First-principles data

Within r2SCAN+rVV10, the band of the torsion of OH bonded to Si (one mode per cell) at the reacting site after the step O-HfBr3* + NH3 → O-HfBr2(NH2)* + HBr (earlier: HfBr4 binds at O-H and loses Br as HBr) on α-cristobalite SiO2(101) with 4.9 single silanols per nm² (1.6 nm² cell) (remark: such values missed their lab check in r2SCAN+rVV10; the product may have lower forms) is found to have a harmonic wavenumber of 875 cm-1 and a harmonic wavenumber with D in place of H of 638 cm-1.